First-principles data

crystal, method, closest Mo separation at the diffusion saddle point (lowest-barrier hop) [angstrom], "height h at the TS of the most favorable hop, above the top atom of the clean surface [angstrom]", "q_Bader(TS), lowest-barrier hop [e]", Hirshfeld spin moment (absolute value) of the diffusing adatom at the top of the lowest hopping barrier [μB]
isolated Mn adatom on strained Mo(110) (in-plane εxx = εyy = −1.5%), r2SCAN+rVV10, 2.58, 2.15, 0.29, 4.46